DFT results

BiScIn2S6 in P21/m was studied in r2SCAN+rVV10, where its a-axis hole mass m_h,a equals 0.60 m_0, its hole eff. mass (b direction) equals 0.77 m_0 and its effective hole mass along the ab-plane normal equals 9.8 m_0. Within r²SCAN, MgTiN2 in I41/amd is found to have a m*_DOS (electrons) of 0.49 m_0, an effective density of states for electrons at T = 300 K of 8.6e+18 cm^-3, an energy distance from the lowest conduction band to the next of 1.40 eV, a hole effective mass m_h* of 0.54 m_0, a valence band DOS mass of 0.72 m_0 and a N_v at 300 K of 1.5e+19 cm^-3. Within r²SCAN, tetragonal AgZn2BO4 in #121 is found to have a shear modulus G of 48.8 GPa, a modulus of elasticity of 133 GPa, a ν of 0.37, a ρ_calc of 6.27 g/cc, an inverse volume compressibility of 158 GPa and a universal anisotropy index (5G_V/G_R + K_V/K_R − 6) of 0.73. orthorhombic SrLuCuSe3 in #63 was studied in r²SCAN, where its m*_DOS (electrons) equals 0.64 m_0, its effective density of states for electrons at T = 300 K equals 1.3e+19 cm^-3, its energy distance from the lowest conduction band to the next equals 0.41 eV, its hole effective mass m_h* equals 0.79 m_0, its valence band DOS mass equals 0.95 m_0 and its N_v at 300 K equals 2.3e+19 cm^-3.